According to r2SCAN, a substitutional Au impurity at the Co site in PtCoO₂ (space group R-3m, rhombohedral) (on 1 of 7 sublattice sites) has a substitutional energy of 6.1 eV. According to r2SCAN, VMoRu₆ (space group Amm2, orthorhombic) has a V/N of 14 Å^3/atom. According to WC, a substitutional Sb impurity at the As site (next to 4 Al) in Al₂BP₂As (space group P3m1, trigonal) (on 1 of 8 sublattice sites) has a calculated HOMO-LUMO energy gap ΔEHL of 0.102 eV. At the r2SCAN level, a substitutional N impurity at the As site in In₂AsSb (space group P4/nmm, tetragonal) (on 1 of 8 sublattice sites) shows a substitutional energy of 2.0 eV.